DFT results

Task: estimate the r²SCAN result for a Ga atom (bonded to 4 O; 3.37 Å from the defect) at interstitial H (charge -1; as H on metal; nearest metals In at 1.8 Å, In at 2.8 Å, Zn at 3.1 Å, Ga at 3.1 Å and Zn at 3.3 Å) in InGaZnO4 quenched into the amorphous state at 270 K ps⁻¹ (remark: not checked against measurements; a learned potential made the glass; usually not the lowest form at this charge; without the cell's charged background, about 0.2 eV higher per unit of positive charge; with the core hole its sign may differ).
Answer: initial-state chemical shift of the Ga 1s binding energy from its mean in the defect-free film -0.02 eV and initial-state gallium 1s core-electron binding energy minus that of the same atom without the defect -0.01 eV

Q: What does r²SCAN give for a Ga atom (bonded to 5 O; 2.59 Å from the defect) at an O vacancy holding two H (charge +2; as one H on metal and a hydroxyl; the missing O was bonded to 2 Ga and 2 Zn; nearest metals Ga at 1.8 Å, Zn at 2.2 Å, Ga at 2.3 Å, Zn at 2.5 Å and Ga at 3.2 Å) in amorphous Ga-Zn oxide (Ga:Zn = 5:1) (remark: not checked against measurements; a learned potential made the glass; without the cell's charged background, about 0.2 eV higher per unit of positive charge; with the core hole its sign may differ)?
A: The initial-state chemical shift of the Ga 1s binding energy from its mean in the defect-free film is 0.38 eV and the initial-state gallium 1s core-electron binding energy minus that of the same atom without the defect is 0.62 eV.

Q: What does r²SCAN give for a Ga atom (bonded to 5 O; 3.73 Å from the defect) at an O vacancy holding one H (charge -1; as H on metal; the missing O was bonded to 3 Ga; nearest metals Ga at 1.6 Å, Ga at 1.6 Å, Ga at 2.1 Å, Ga at 3.3 Å and Ga at 3.4 Å) in non-crystalline Ga2O3 (remark: not checked against measurements; a learned potential made the glass; metals trap two of the electrons, and in HSE06 such forms are almost never as stable as charge +1; without the cell's charged background, about 0.2 eV higher per unit of positive charge; with the core hole its sign may differ)?
A: The initial-state chemical shift of the Ga 1s binding energy from its mean in the defect-free film is -0.34 eV and the initial-state gallium 1s core-electron binding energy minus that of the same atom without the defect is 0.01 eV.

Q: What does r²SCAN give for a Ga atom (bonded to 4 O; 3.35 Å from the defect) at interstitial H (charge -1; as a hydroxyl; nearest metals Zn at 2.5 Å, Ga at 2.5 Å, Ga at 2.6 Å, Ga at 2.8 Å and Ga at 3.2 Å) in amorphous 2:3:1 indium-gallium-zinc oxide (remark: not checked against measurements; a learned potential made the glass; metals trap two of the electrons, and in HSE06 such forms are almost never as stable as charge +1; without the cell's charged background, about 0.2 eV higher per unit of positive charge; with the core hole its sign may differ)?
A: The initial-state chemical shift of the Ga 1s binding energy from its mean in the defect-free film is -0.29 eV and the initial-state gallium 1s core-electron binding energy minus that of the same atom without the defect is 0.26 eV.

Task: estimate the r²SCAN result for a Ga atom (bonded to 4 O; 2.99 Å from the defect) at an O vacancy holding one H (charge -1; as H on metal; the missing O was bonded to 3 In; nearest metals In at 1.7 Å, In at 2.1 Å, In at 2.3 Å, Ga at 3.0 Å and Zn at 3.1 Å) in amorphous 4:2:3 indium-gallium-zinc oxide (remark: not checked against measurements; a learned potential made the glass; it may ionize in a larger cell; metals trap two of the electrons, and in HSE06 such forms are almost never as stable as charge +1; without the cell's charged background, about 0.2 eV higher per unit of positive charge; with the core hole its sign may differ).
Answer: initial-state chemical shift of the Ga 1s binding energy from its mean in the defect-free film -0.48 eV and initial-state gallium 1s core-electron binding energy minus that of the same atom without the defect 0.04 eV

Task: estimate the r²SCAN result for a Ga atom (bonded to 5 O; 3.79 Å from the defect) at interstitial H (charge -1; as H on metal; nearest metals Ga at 1.5 Å, In at 3.0 Å, In at 3.0 Å, Ga at 3.1 Å and Ga at 3.2 Å) in amorphous In-Ga oxide (In:Ga = 1:2) (remark: not checked against measurements; a learned potential made the glass; usually not the lowest form at this charge; without the cell's charged background, about 0.2 eV higher per unit of positive charge; with the core hole its sign may differ).
Answer: initial-state chemical shift of the Ga 1s binding energy from its mean in the defect-free film -0.34 eV and initial-state gallium 1s core-electron binding energy minus that of the same atom without the defect -0.10 eV

Q: What does r²SCAN give for a Ga atom (bonded to 6 O; 3.52 Å from the defect) at interstitial H (charge -1; as H on metal; nearest metals Ga at 1.6 Å, In at 2.5 Å, Ga at 3.0 Å, Ga at 3.2 Å and Ga at 3.5 Å) in amorphous In-Ga oxide (In:Ga = 1:5) (remark: not checked against measurements; a learned potential made the glass; usually not the lowest form at this charge; without the cell's charged background, about 0.2 eV higher per unit of positive charge; with the core hole its sign may differ)?
A: The initial-state chemical shift of the Ga 1s binding energy from its mean in the defect-free film is -0.16 eV and the initial-state gallium 1s core-electron binding energy minus that of the same atom without the defect is -0.02 eV.

Q: What does r²SCAN give for a Ga atom (bonded to 5 O; 3.95 Å from the defect) at an O vacancy holding one H (charge +1; as H on metal; the missing O was bonded to 3 Ga; nearest metals Ga at 1.9 Å, Ga at 2.3 Å, Ga at 2.3 Å, Zn at 2.5 Å and Ga at 3.4 Å) in amorphous 1:2:1 indium-gallium-zinc oxide (remark: not checked against measurements; a learned potential made the glass; without the cell's charged background, about 0.2 eV higher per unit of positive charge; with the core hole its sign may differ)?
A: The initial-state chemical shift of the Ga 1s binding energy from its mean in the defect-free film is -0.08 eV and the initial-state gallium 1s core-electron binding energy minus that of the same atom without the defect is 0.02 eV.

Q: What does r²SCAN give for a Ga atom (with a share of the trapped electrons; neighbours O at 1.80, 1.88 and 1.90 Å; nearest metal Zn at 2.56 Å; 1.65 Å from the defect) at an O vacancy (charge 0; the missing O was bonded to 1 Ga and 3 Zn; nearest metals Zn at 1.5 Å, Ga at 1.7 Å, Zn at 1.8 Å, Zn at 2.5 Å and Ga at 3.3 Å) in non-crystalline Ga-Zn oxide of metal composition Ga:Zn = 1:1 (remark: not checked against measurements; a learned potential made the glass; with the core hole its sign may differ)?
A: The initial-state chemical shift of the Ga 1s binding energy from its mean in the defect-free film is -0.10 eV and the initial-state gallium 1s core-electron binding energy minus that of the same atom without the defect is 0.11 eV.

Task: estimate the r²SCAN result for a Ga atom (bonded to 4 O; 3.74 Å from the defect) at an O vacancy (charge +2; the missing O was bonded to 1 Ga and 2 Zn; nearest metals Ga at 1.8 Å, Zn at 2.6 Å, Zn at 3.0 Å, Zn at 3.3 Å and Zn at 3.5 Å) in amorphous 1:3:6 indium-gallium-zinc oxide (remark: not checked against measurements; a learned potential made the glass; includes a lasting rearrangement of the glass; without the cell's charged background, about 0.2 eV higher per unit of positive charge; with the core hole its sign may differ).
Answer: initial-state chemical shift of the Ga 1s binding energy from its mean in the defect-free film 0.38 eV and initial-state gallium 1s core-electron binding energy minus that of the same atom without the defect 0.38 eV

Q: What does r²SCAN give for a Ga atom (bonded to 4 O; 3.78 Å from the defect) at interstitial H (charge -1; as H on metal; nearest metals Zn at 1.7 Å, Ga at 1.7 Å, Zn at 2.3 Å, Zn at 2.7 Å and Ga at 3.1 Å) in amorphous 4:1:1 indium-gallium-zinc oxide (remark: not checked against measurements; a learned potential made the glass; usually not the lowest form at this charge; without the cell's charged background, about 0.2 eV higher per unit of positive charge; with the core hole its sign may differ)?
A: The initial-state chemical shift of the Ga 1s binding energy from its mean in the defect-free film is -0.06 eV and the initial-state gallium 1s core-electron binding energy minus that of the same atom without the defect is -0.12 eV.

Task: estimate the r²SCAN result for a Ga atom (bonded to 5 O; 3.76 Å from the defect) at an O vacancy holding one H (charge +1; as H on metal; the missing O was bonded to 2 Ga and 1 Zn; nearest metals Ga at 1.8 Å, Zn at 1.9 Å, Ga at 2.6 Å, Ga at 2.7 Å and Ga at 3.7 Å) in amorphous In-Ga-Zn oxide (In:Ga:Zn = 2:1:1) (remark: not checked against measurements; a learned potential made the glass; without the cell's charged background, about 0.2 eV higher per unit of positive charge; with the core hole its sign may differ).
Answer: initial-state chemical shift of the Ga 1s binding energy from its mean in the defect-free film 0.21 eV and initial-state gallium 1s core-electron binding energy minus that of the same atom without the defect 0.07 eV

Q: What does r²SCAN give for a Ga atom (bonded to 4 O; 3.95 Å from the defect) at an O vacancy holding two H (charge 0; as two H on metals; the missing O was bonded to 2 In, 1 Ga and 1 Zn; nearest metals Zn at 1.9 Å, Ga at 2.1 Å, In at 2.5 Å, In at 3.1 Å and In at 3.6 Å) in amorphous 3:2:1 indium-gallium-zinc oxide (remark: not checked against measurements; a learned potential made the glass; with the core hole its sign may differ)?
A: The initial-state chemical shift of the Ga 1s binding energy from its mean in the defect-free film is -0.37 eV and the initial-state gallium 1s core-electron binding energy minus that of the same atom without the defect is -0.20 eV.

Task: estimate the r²SCAN result for a Ga atom (bonded to 5 O; to 4 O without the defect; 2.91 Å from the defect) at interstitial H (charge -1; as a hydroxyl; nearest metals Ga at 2.4 Å, Zn at 2.4 Å, Ga at 2.7 Å, Ga at 2.9 Å and Ga at 2.9 Å) in amorphous Ga-Zn oxide (Ga:Zn = 2:1) (remark: not checked against measurements; a learned potential made the glass; metals trap two of the electrons, and in HSE06 such forms are almost never as stable as charge +1; includes a lasting rearrangement of the glass; without the cell's charged background, about 0.2 eV higher per unit of positive charge; with the core hole its sign may differ).
Answer: initial-state chemical shift of the Ga 1s binding energy from its mean in the defect-free film -0.37 eV and initial-state gallium 1s core-electron binding energy minus that of the same atom without the defect -0.30 eV

Q: What does r²SCAN give for a Ga atom (bonded to 4 O; 3.28 Å from the defect) at interstitial H (charge -1; as H on metal; nearest metals Ga at 1.8 Å, Zn at 1.9 Å, In at 2.0 Å, Ga at 3.3 Å and Zn at 3.7 Å) in amorphous 2:2:1 indium-gallium-zinc oxide (remark: not checked against measurements; a learned potential made the glass; usually not the lowest form at this charge; without the cell's charged background, about 0.2 eV higher per unit of positive charge; with the core hole its sign may differ)?
A: The initial-state chemical shift of the Ga 1s binding energy from its mean in the defect-free film is 0.21 eV and the initial-state gallium 1s core-electron binding energy minus that of the same atom without the defect is 0.10 eV.

Task: estimate the r²SCAN result for a Ga atom (bonded to 4 O; 2.88 Å from the defect) at interstitial H (charge -1; as a hydroxyl; nearest metals Zn at 2.3 Å, Zn at 2.4 Å, Ga at 2.6 Å, Ga at 2.6 Å and Ga at 2.9 Å) in amorphous Ga-Zn oxide (Ga:Zn = 1:2) (remark: not checked against measurements; a learned potential made the glass; metals trap two of the electrons, and in HSE06 such forms are almost never as stable as charge +1; without the cell's charged background, about 0.2 eV higher per unit of positive charge; with the core hole its sign may differ).
Answer: initial-state chemical shift of the Ga 1s binding energy from its mean in the defect-free film 0.41 eV and initial-state gallium 1s core-electron binding energy minus that of the same atom without the defect 0.21 eV

Q: What does r²SCAN give for a Ga atom (bonded to 5 O; 3.75 Å from the defect) at interstitial H (charge -1; as a hydroxyl; nearest metals Ga at 2.5 Å, Zn at 2.5 Å, Ga at 2.6 Å, In at 3.0 Å and Zn at 3.4 Å) in amorphous 1:3:2 indium-gallium-zinc oxide (remark: not checked against measurements; a learned potential made the glass; metals trap two of the electrons, and in HSE06 such forms are almost never as stable as charge +1; without the cell's charged background, about 0.2 eV higher per unit of positive charge; with the core hole its sign may differ)?
A: The initial-state chemical shift of the Ga 1s binding energy from its mean in the defect-free film is -0.20 eV and the initial-state gallium 1s core-electron binding energy minus that of the same atom without the defect is -0.06 eV.